Calculated properties

Task: estimate the r2SCAN on HSE06 geometries result for arsenic replacing nitrogen (AsN) in beta-Si3N4 (charge +1, spin 1/2, on the N site with 3 Si at a mean 1.73 Å, about C3h symmetry, nucleus: N with 3 Si at 1.77 Å, 2.79 Å from the atom with the most spin, mean of 2 alike) (remark: this charge is never the stable one; in a test radical the isotropic part was over 25% off the all-electron value).
Answer: isotropic ¹⁴N hfcc 22.2 MHz and dipolar hyperfine coupling T of ¹⁴N (A∥ = A_iso + 2T) 6.43 MHz

Q: What does RPBE//rev-vdW-DF2 give for Al(CH3)ClI(a) → Al(CH3)Cl(a) + I(a) on the Al-terminated (110) face of Al3Ta?
A: The activation energy from the adsorbed reactant is 0.27 eV and the E_TS relative to the gas-phase reactant is -0.91 eV.

Q: What does GGA-PBEsol give for a TiO2/GeO2 superlattice (rutile phase, (100) stacking) (7 and 1 cation planes in turn, stress-free, space group P2/m, the ideal rutile cell's axes) (remark: the same calculation in PBEsol on the r2SCAN+rVV10 structure missed its lab check)?
A: The high-frequency dielectric constant along a is 6.80, the optical dielectric constant along the b axis is 6.86 and the clamped-ion dielectric constant in the c direction is 8.35.

Q: What does transition-state theory on optB88-vdW//r2SCAN+rVV10 give for bis(ethylcyclopentadienyl)ruthenium adsorbed on a full inhibitor layer of tris(dimethylamino)(methyl)silane (bound by SiMe(NMe2)3 + H* → SiC5H15N2* + C2H7N; 0.7 per nm²) on methyl-terminated amorphous SiO2 with residual OH (2.8 Si-CH3 and 1.4 OH per nm²), a model of SiOCH (1.45 nm² cell, gas at 10 Pa) (remark: not checked against measurements; one patch of a glass that a learned potential made; the slab may have a lower form; with estimated vibrations)?
A: The log10 θ_mol,eq (fractional, non-reactive) at 250 °C is -6.3.

Task: estimate the HSE result for the fluorine-arsenic pair (F_{i}–As_{Si}) in diamond cubic Si (space group #227) (charge +1, spin 1/2, about Cs symmetry, nucleus: Si with 1 F at 1.84 Å, 2 Si at 2.32 Å and 1 As at 2.40 Å, with the most spin) (remark: this charge is never the stable one; probably depends on the cell's size).
Answer: Voronoi spin population of the atom 0.248 electrons, PAW-sphere s spin population of the atom 0.019 electrons, p-projected spin magnetization within the atom's PAW sphere 0.068 electrons and N_d↑ − N_d↓ in the atom's PAW sphere 0.006 electrons

Q: What does GGA-PBEsol give for randomly placed Ni vacancies in Al3Ni (space group Pnma) (6.2 per 100 lattice sites, or 25% of the Ni sites)?
A: The typical Ni–Ni nearest-neighbor distance is 3.72 angstrom, the typical nearest-neighbor distance from Ni to Al is 2.40 angstrom and the typical Al–Al nearest-neighbor distance is 2.70 angstrom.

Task: estimate the DD-RSH-CAM result for yttrium replacing zirconium (YZr) in ordered Hf0.5Zr0.5O2 (space group #2) (an ordered alloy) (remark: this method missed its lab check).
Answer: most positive stable charge state 1 e and lower end of the stable charge-state range -1 e

Task: estimate the rev-vdW-DF2 result for the band of the Si-O stretch of O bonded to Al and Si (mixed with the Al-O stretch of O bonded to Al and Si; one mode per cell) at the reacting site after the step O-H* + SiMe3(NMe2) → O-SiMe3* + HNMe2 on a-Al2O3 surface at a coverage of 7.2 OH/nm² (1.1 nm² cell) (remark: one small patch, and a learned potential made the glass; the product may have lower forms).
Answer: mean bond distance of the stretching bonds 1.634 angstrom

Q: What does r2SCAN-D4/SMD//B3LYP-D4 give for silicon–carbon bond cleavage by HF under aqueous conditions for SiC or SiCO modeled as the cluster SiF3-CH2SiH3 (3 further explicit waters, etchant at 1 mol/L, associative path) (remark: this method missed its lab check)?
A: The ΔG‡(25 °C, largest rise from reactants or any earlier minimum) is 126.0 kJ mol⁻¹ and the log10 of the Eyring rate constant per bond (s⁻¹) at 25 °C and 1 M etchant is -9.3.

Task: estimate the ωB97M-V/SMD//B3LYP-D4 result for the aqueous cleavage of the Si-N bond of Si(OSi(OH)3)(OH)2-NHSiH3 (a cluster model of nitride with silica on it) by OH⁻ (3 further explicit waters, etchant at 1 mol/L, associative path) (remark: this method missed its lab check).
Answer: relative Gibbs energy of the pre-reactive complex (25 °C, separated reactants as zero) -27.7 kJ mol⁻¹, ΔG_TS1 referenced to the separate reactants (Si–O bond making and H transfer, T = 25 °C) 20.2 kJ mol⁻¹, relative free energy ΔG of the adduct IM1 at 25 °C (separated reactants taken as zero) -1.1 kJ mol⁻¹, Gibbs free energy of the second transition state (H transfer) relative to the separated reactants at 25 °C 31.6 kJ mol⁻¹, second-intermediate free energy referenced to the free reactants (adduct, 25 °C) -0.6 kJ mol⁻¹ and Gibbs free energy change from the separated reactants to the product complex at 25 °C -51.2 kJ mol⁻¹

Task: estimate the r2SCAN+rVV10 on rescaled r2SCAN geometries result for the nitrogen interstitial (N_{i}) in OsAl (space group #221) (most stable site, N next to 2 Al and 4 Os, N taken from NH3 with release of H2) (remark: not checked against measurements).
Answer: E_sol (no ZPE) 1.89 eV and solution energy including r2SCAN zero-point energy 1.48 eV

Q: What does scalar-relativistic LDA give for an isolated neutral Sb–Ir atom pair (lowest electronic state found, relative to the separate atoms) (remark: not checked against measurements; lacks spin-orbit coupling, which matters here)?
A: The V(r = 1.8 Å) is 1.798 eV, the V(r = 2 Å) is -3.536 eV and the V(r = 2.2 Å) is -5.033 eV.

Task: estimate the r2SCAN+rVV10 result for GaEt3 adsorbed on bare amorphous InGaZnO4 (coverage 0.86 per nm², intact) (remark: partly dissociated, with a bond stretched by over 18%; one small patch, and a learned potential made the glass; at best metastable, as a reacted form is lower in r2SCAN+rVV10).
Answer: closest bonding distance of adsorbate C to surface Zn 2.05 angstrom, closest bonding distance of adsorbate Ga to surface O 1.94 angstrom, maximum change in Ga–C bond length upon adsorption 0.529 angstrom, maximum change in C–H bond length upon adsorption 0.016 angstrom and largest Δd(C-C) on adsorption 0.010 angstrom

Task: estimate the binary-encounter-Bethe (BEB) theory on Hartree-Fock orbitals with an ωB97M-V threshold result for gaseous InCpMe (name: (cyclopentadienyl)(methyl)indium) (remark: not checked against measurements).
Answer: total ionization cross section at an incident electron energy of 8 eV 0.272 Å², total ionization cross section at an incident electron energy of 10 eV 1.23 Å², total ionization cross section at an incident electron energy of 12 eV 2.52 Å², total ionization cross section at an incident electron energy of 15 eV 4.35 Å², total ionization cross section at an incident electron energy of 20 eV 8.12 Å² and total ionization cross section at an incident electron energy of 30 eV 13.4 Å²

Q: What does GGA-PBEsol give for rutile TiO2 with 2 La for Ti and 1 O vacancy in 8 formula units (lowest arrangement found, (110) film at 0% biaxial strain, space group P1, the ideal rutile cell's axes a ≤ b) (remark: the same calculation in PBEsol on the r2SCAN+rVV10 structure missed its lab check; the rutile cell is partly reconstructed; for one orientation of the dopants)?
A: The high-frequency dielectric constant along a is 4.95, the optical dielectric constant along the b axis is 5.03 and the clamped-ion dielectric constant in the c direction is 5.47.

Task: estimate the scalar-relativistic PBE0 result for an isolated neutral Ru–Ba atom pair (lowest electronic state found, head-on collision, by centre-of-mass energy) (remark: not checked against measurements).
Answer: internuclear separation at closest approach for E = 1000 eV 0.717 angstrom and internuclear separation at closest approach for E = 3000 eV 0.519 angstrom

Task: estimate the r²SCAN result for the (111) ISF in GaSb (space group #216) (in a short supercell).
Answer: expansion normal to the fault plane 0.036 angstrom

Q: What does RPBE on rescaled r2SCAN geometries give for an isolated 0.23 nm thick (110) slab of Nb (space group #229) (1 atomic layer, 300 K, current along [001]) (remark: not checked against measurements)?
A: The ballistic conductance per unit width is 8.04 G₀/nm, the Sharvin conductance per unit cross section G_Sh/A is 2.64 ×10¹⁵ S/m², the bulk-normalized ballistic conductance per area is 1.39 and the conductivity normalised by its bulk value at the same constant τ is 1.54.

Task: estimate the scalar-relativistic r2SCAN result for an isolated neutral Sr–Pt atom pair (lowest electronic state found, relative to the separate atoms) (remark: not checked against measurements; lacks spin-orbit coupling, which matters here).
Answer: V(r = 1.1 Å) 146.6 eV, V(r = 1.2 Å) 91.11 eV, V(r = 1.3 Å) 56.37 eV, V(r = 1.4 Å) 34.25 eV, V(r = 1.5 Å) 20.06 eV and V(r = 1.6 Å) 10.96 eV

Task: estimate the harmonic transition-state theory on RPBE//rev-vdW-DF2 result for the reaction Rh(MeCp)(chd)* → Rh(cyclo[CH2CHCHCHCHCH])(MeCp)* + H* on Rh(211) (chd: 1,3-cyclohexadiene) (remark: DFT didn't follow the whole path).
Answer: base-10 logarithm of the forward reaction rate constant in s⁻¹ at 200 °C 12.7, base-10 logarithm of the forward reaction rate constant in s⁻¹ at 300 °C 12.8, base-10 logarithm of the forward reaction rate constant in s⁻¹ at 400 °C 12.8 and log10 of the reaction probability per incident gas molecule at 300 °C -5.2

Task: estimate the transition-state theory on optB88-vdW//r2SCAN+rVV10 result for the reaction HfCpCl3 → Hf(C5H5)Cl2* + Cl* (HfCpCl3 = trichloro(cyclopentadienyl)hafnium) at a full inhibitor layer of acetylacetone (enol) (bound by Hacac → C5H7O2* + ½ H2; 2.5 per nm²) on Ru (0001), bare (1.57 nm² cell, gas at 10 Pa) (remark: not checked against measurements; from a constrained structure, not a true saddle; the inhibitors move aside, over an unknown barrier; the product can fall back, so it assumes a further step that takes 1 s; the top may be a constrained point on the way into the layer; with estimated vibrations).
Answer: log₁₀ of the net reaction rate per surface site (s⁻¹) at 150 °C, side reactions ignored -10.8, log₁₀ of the net reaction rate per surface site (s⁻¹) at 250 °C, side reactions ignored -11.5 and log₁₀ of the net reaction rate per surface site (s⁻¹) at 350 °C, side reactions ignored -12.0

Q: What does DFT-LDA give for tetragonal (P42/nmc) Hf0.5Zr0.5O2 with Al on 6.25% of the cation sites and Ta on 6.25% of the cation sites (clamped to the polar phase's (001) plane at +2% biaxial strain, in its own lowest orientation, one quasi-random Hf14Zr14Al2Ta2O64 cell) (remark: not checked against measurements; the tetragonal cell is distorted, and is tetragonal only on average)?
A: The minimum pseudocubic lattice parameter is 4.966 angstrom, the b_pc (a_pc ≤ b_pc ≤ c_pc) is 5.058 angstrom and the longest cell edge in the pseudocubic setting is 5.297 angstrom.

Task: estimate the rev-vdW-DF2 result for the reaction cyclo[CH(Si)CHCHCHCH]* → (Cp)* + Si* on Ni/Si-terminated NiSi(111) (remark: this method missed its lab check).
Answer: activation energy from the adsorbed reactant 0.37 eV

Q: What does ωB97M-V/SMD//B3LYP-D4 with no outer waters give for the aqueous-phase ligand exchange [Ga(H2PO4)(H2O)5]²⁺ + H2PO4⁻ → [Ga(H2PO4)2(H2O)4]⁺ + H2O (ligand, in any protonation state: phosphate) (remark: this method missed its lab check; the method's mean absolute error on like measurements is 8.1 log units)?
A: The lg K for complex formation at 25 °C is 10.6 and the ΔG°_rxn(25 °C) is -60.8 kJ mol⁻¹.

Task: estimate the LC-ωPBE-D3(BJ)/SMD//B3LYP-D4 result for the aqueous cleavage of the Ge-S bond of GeH2(OH)-SGeH3 (a cluster model of GeS2) by water (3 further explicit waters, in pure water, associative path) (remark: this method missed its lab check; rough, as its top isn't a saddle).
Answer: ΔG‡(25 °C, largest rise from reactants or any earlier minimum) 97.0 kJ mol⁻¹ and decadic logarithm of the Eyring–Polanyi rate per bond in s⁻¹ at 25 °C in neat water -4.2

Task: estimate the GGA-PBEsol result for perovskite-phase SrTiO3 with Zr occupying 1 of the Ti sites in 4 formula units ((111) film clamped to the lattice of SrRuO3, space group P1, pseudocubic axes a ≤ b ≤ c) (remark: the same calculation in PBEsol on the r2SCAN+rVV10 structure missed its lab check; for one orientation of the dopants).
Answer: high-frequency dielectric constant along a 5.68, optical dielectric constant along the b axis 5.69 and clamped-ion dielectric constant in the c direction 5.56

Q: What does optB88-vdW//rev-vdW-DF2 give for CoB (space group #62) (remark: not checked against measurements)?
A: The harmonic formation enthalpy at 298 K is -0.356 eV atom⁻¹.

Task: estimate the ωB97M-V/SMD//B3LYP-D4 with no outer waters result for the aqueous conversion of [Sc(SO4)(H2O)5]⁺ (pentagonal bipyramidal, singlet, ligand bound by 2 sulfuryl O) to [Sc(SO4)(H2O)6]⁺ (capped trigonal prismatic, singlet, ligand bound by 1 sulfuryl O) (balanced by liquid water; ligand, in any protonation state: sulfate) (remark: not checked against measurements).
Answer: standard Gibbs free energy change at 25 °C 16.1 kJ mol⁻¹

Q: What does r2SCAN+rVV10 give for vacancy-compensated Mg-doped Pca2₁ HfO2, Mg on 3.12% of cation sites and vacancies on 1.56% of O sites ((001) film at +1% biaxial strain, one quasi-random Hf31MgO63 cell, uniform polarization reversal with the polar and spacer layers swapping roles)?
A: The average volume per cation in the transition-state structure is 33.85 Å^3 and the theoretical E_gap (at the transition state) is 4.0 eV.

Q: What does ωB97M-V/SMD//B3LYP-D4 give for hydrolytic Si–N scission by the acid H3O⁺(aq) in a Si(NHSiH3)2(NH2)-NH2 cluster representing silicon nitride (3 further explicit waters, etchant at 1 mol/L, associative path) (remark: this method missed its lab check; the vibrations don't confirm a saddle)?
A: The G_rel of the 1st TS (forming Si–O bond, 25 °C, zero at separated reactants) is 5.1 kJ mol⁻¹.

Task: estimate the optB88-vdW//rev-vdW-DF2 result for the reaction CN* → C* + N* on Co/Si-terminated CoSi(100) (remark: the same calculation in rev-vdW-DF2 missed its lab check).
Answer: activation energy from the adsorbed reactant 2.36 eV

Task: estimate the r²SCAN result for wurtzite AlN with Mg on 16.7% of the cation sites and Hf on 16.7% of the cation sites ((0001) film at +3% biaxial strain, one quasi-random Al32Mg8Hf8N48 cell) (remark: not checked against measurements).
Answer: cell length a 3.337 angstrom and unit-cell dimension along the c axis 4.865 angstrom